## AlC3Ti2W2 [P-6m2]
r²SCAN results
magnetic moment: 0.0 μ_B/atom

## α-GeSe, spin polarization neglected
r2SCAN+rVV10 results
density ρ: 5.32 g/cm3
cohesive energy of the solid: 3.59 eV/atom
experiment: GeSe (Pnma): density 5.6 g/cm³, cohesive energy 642 kJ/mol (heats of formation)

## Nb2O3V [P4/mmm]
GGA-PBEsol results
E_f: -2.1 eV/atom

## Ni3O12Si4 [P-1]
r2SCAN+U results
E_f: -2.3 eV/atom

## BiF7Zn [Imma]
r2SCAN+rVV10 results
density ρ: 4.84 g/cm3
energy relative to competing phases: 25 meV/atom
cohesive energy of the solid: 3.36 eV/atom

## Au3C4Zr6 [P6_3/mmc]
r²SCAN results
remark: the magnetic order is undecided
maximum atomic magnetic moment μ_max: 0.06 μ_B
magnetization: 0.04 T
abs((N_↑ − N_↓)/(N_↑ + N_↓)) at E_F: 7 %

## Ta2MoOs [Fm-3m]
r²SCAN results
mean E_vac for a set of vacancies: 2.65 eV

## GeSr [P2_12_12_1], (102) surface
r²SCAN results
WF: 2.6 eV

## Ca16CoO64Y31 [R-3m]
r²SCAN results
magnetic moment: 0.0 μ_B/atom

## ordered Rb0.5Na0.5CaReO5 [P4/nmm]
r²SCAN results
⟨γ⟩_Wulff: 0.24 J/m2
relative area of the most exposed facet family in the Wulff construction: 55 %
Wulff shape flatness: 3.47
elongation of the Wulff shape: 1
equilibrium crystal shape (ECS) sphericity Ψ: 0.72
nanoparticle formation energy (size 5 nm): -2.288 eV/atom

## BO3Sc [Cmcm]
r²SCAN results
density ρ: 3.63 g/cm3
energy relative to competing phases: 28 meV/atom
cohesive energy of the solid: 6.99 eV/atom
experiment: BO3Sc (calcite type, R-3c): density 3.45 g/cm³

## Cu2HfSi2 [I4/mmm]
r²SCAN results
density ρ: 8.57 g/cm3
energy relative to competing phases: 21 meV/atom
cohesive energy of the solid: 5.09 eV/atom
density of states at the Fermi level: 0.21 per eV per atom